Calculated properties

| Formula | Symmetry | Case | experiment | Theory | Result |
|---|---|---|---|---|---|
| TaNiAl | No. 63 | spin polarization neglected | - | r²SCAN+rVV10 | ρ 10.75 g/cm³; cohesive energy 6.14 eV/atom; N(EF) 0.742 per eV per atom |
| RuAl6 | No. 63 | - | - | DFT-PBE | mean atomic volume 15.9 Å^3/atom |
| Ga2(BO3)F3 | P321 | - | - | DFT-r2SCAN | ρ 4.97 g/cm³; energy above the convex hull of competing phases -8 meV atom⁻¹; cohesive energy 5.17 eV/atom |
| SrLaAlO4 (SLAO) | No. 107 | - | - | r²SCAN+U | formation enthalpy -3.53 eV/atom |
| CsAgC4Cl2 | Pm | - | - | r²SCAN+rVV10 | bulk modulus B 58 GPa |
| GdTa2Ge2 | No. 139 | - | - | DFT-r2SCAN | bulk modulus B 138 GPa |
| cesium hexaiodostannate double perovskite | - | - | - | r²SCAN+rVV10 | ρ 4.86 g/cm³; energy above the convex hull of competing phases -34 meV atom⁻¹; cohesive energy 2.61 eV/atom |
| NaTh7 | Fm-3m | - | - | r²SCAN+rVV10 | magnetic moment per atom 0.00 μB per atom |
| Mn2NiCuAs2 | No. 115 | - | - | DFT-r2SCAN | ρ 6.79 g/cm³; energy above the convex hull of competing phases 59 meV atom⁻¹; cohesive energy 3.75 eV/atom; N(EF) 0.18 per eV per atom |
| Cs2GaTeI3 | No. 38 | - | - | r²SCAN+rVV10 | formation enthalpy -1.15 eV/atom |
| Ag2Pd3Se4 | P21/c | - | - | r²SCAN+rVV10 | elastic shear modulus 25 GPa; modulus of elasticity in tension 68 GPa |
| Na3Mg2NbO6 | No. 12 | - | - | DFT-r2SCAN | ρ 3.89 g/cm³; energy above the convex hull of competing phases 18 meV atom⁻¹; cohesive energy 5.11 eV/atom |
| Ba3Au2O6 | No. 12 | - | - | an optimally tuned hybrid (PBE-based) | tuned short-range exact-exchange mixing parameter 21.6 %; spread of the WF selected for tuning 1.36 Å² |
| RbCaLuSe3 | P21/m | - | - | r²SCAN+rVV10 | formation enthalpy -2.06 eV/atom |
| alpha-FeSO4 | Cmcm | - | density 3.65 g/cm³ (α, CrVO4 type, powder, X-ray density) | DFT-HSE06 | theoretical minimum direct band gap 4.00 eV; ρ 3.56 g/cm³ |
| Sr3Zr2O7 | No. 36 | - | - | DFT-HSE06 | theoretical minimum direct band gap 5.37 eV |
| Fe4CoIr3 | No. 123 | - | - | DFT-PBE | magnetic moment per atom 0.00 μB per atom |
| LuIrBeSi2 | I-4m2 | - | - | DFT-PBE | mean atomic volume 15.1 Å^3/atom |
| GaAl2CrO6 | No. 8 | - | - | r²SCAN+U | theoretical energy gap 3.67 eV |
| NaCrVF6 | No. 7 | - | - | DFT-r2SCAN | mean atomic volume 12.4 Å^3/atom |
| BaMg4GeSb2 | No. 160 | - | - | HSEsol | formation enthalpy -0.60 eV/atom |
| La3Mg2SbO9 | No. 1 | - | - | DFT-r2SCAN | mean atomic volume 12.7 Å^3/atom |
| BaSrPdO3 | No. 44 | - | - | DFT-HSE06 | theoretical energy gap 2.04 eV |
| ZnOs2O6 | No. 136 | - | - | DFT-r2SCAN | formation enthalpy -1.24 eV/atom |
| chalcopyrite BeSiAs2 | No. 122 | - | - | DFT-r2SCAN | bulk modulus B 84 GPa |
| ReCl4 (rhenium tetrachloride) | No. 65 | - | - | r²SCAN+rVV10 | ρ 4.77 g/cm³; energy above the convex hull of competing phases 13 meV atom⁻¹; cohesive energy 3.53 eV/atom |
| RaBaTe2 | No. 166 | - | - | the RPA on the volume (on PBEsol's orbitals) | equilibrium volume V0 within the random phase approximation (RPA) 44.71 Å^3/atom |
| La2Mn2Si2C | No. 12 | - | - | DFT-PBE | mean atomic volume 18.2 Å^3/atom |
| Cs4Pu3O12 | Immm | - | - | DFT-r2SCAN | theoretical energy gap 0.66 eV |
| K2NiF5 | No. 71 | - | - | r²SCAN+U | ρ 2.62 g/cm³; energy above the convex hull of competing phases 52 meV atom⁻¹ |
| Li5SeS2 | No. 156 | - | - | DFT-r2SCAN | ρ 2.20 g/cm³; energy above the convex hull of competing phases 68 meV atom⁻¹; cohesive energy 3.37 eV/atom |
| Tl2AgAsS4 | No. 121 | - | - | r²SCAN+rVV10 | mean atomic volume 24.4 Å^3/atom |